Simulation summary

- gas-phase reaction PdCp(allyl) + NH3 → Pd(allyl)(NH2) + CpH: ωB97M-V//PBE0-D3(BJ) (remark: not checked against measurements; the saddle lies below the separated products; the barrier from the reactants' complex may be much higher) apparent enthalpy barrier of the single step at 298 K, relative to infinitely separated reactants 88.9 kJ mol⁻¹, activation Gibbs energy ΔG‡ at 298 K and 1 bar for a single step, with separated reactants as the zero of energy 135 kJ mol⁻¹, activation Gibbs energy ΔG‡ at 500 K and 1 bar for a single step, with separated reactants as the zero of energy 166 kJ mol⁻¹, activation Gibbs energy ΔG‡ at 700 K and 1 bar for a single step, with separated reactants as the zero of energy 197 kJ mol⁻¹
- the gas-phase reaction Hf(CH3)2Cp2 + Si(OH)(OSiH3)3 → Hf(CH3)Cp2(OH) + Si(CH3)(OSiH3)3, second reactant: a molecular model of a lone silanol; surface modeled: silica: ωB97M-V//ωB97X-D3(BJ) (remark: not checked against measurements) activation enthalpy ΔH‡ at 298 K for the singlet pathway from isolated reactants 46.7 kJ mol⁻¹